Computed values

Calculations on HfH2Br2 [P-3m1] with DFT-HSE06 yield a computed bandgap of 1.80 eV.
Calculations on InSnF3 (indium tin fluoride) [R3m] with r²SCAN with independent particles and HSE06's gap, where absorption reaches 1 per μm (remark: by direct transitions alone, 0.36 eV above the indirect gap) yield a photon energy at which the absorption coefficient reaches 1 μm⁻¹ of 2.25 eV.
Calculations on LiScMg2Si2 [P-4m2] with r²SCAN+rVV10 yield a formation energy of -0.33 eV per atom.
With r²SCAN, for the best-conducting or the mean polarisation, we obtain for the Ba-Ca-Pt compound Ba3CaPt2 [R3m] (remark: above a zero of ε1 at 2.68 eV that is too damped to count) an energy ħω_pl of the lowest plasma resonance (highest-conductivity or mean polarisation) of 6.62 eV.
With DFT-r2SCAN, we obtain for the Ir-Cu-Be compound IrCuBe2 [P4/mmm] a theoretical density of 10.91 g/cc, a signed distance to the hull of all other phases (positive above) of 39 meV per atom, an atomization energy per atom of 5.07 eV per atom and a DOS at E_F of 0.18 per eV per atom.
With DFT-r2SCAN, we obtain for ZrAl4C4 [P-3m1] a cell volume per atom of 11.8 A^3/atom.
Calculations on Ga2Te5(NH2)2 [P1] with HSE06 with spin-orbit coupling yield a difference between the minimum direct gap and the fundamental gap (HSE06+SOC) of 0.06 eV and a valley splitting at the valence band maximum (HSE06) of 163 meV.
Calculations on ZrAlGe (zirconium aluminum germanide) [I4/mmm] with DFT-r2SCAN yield a formation energy of -0.56 eV per atom.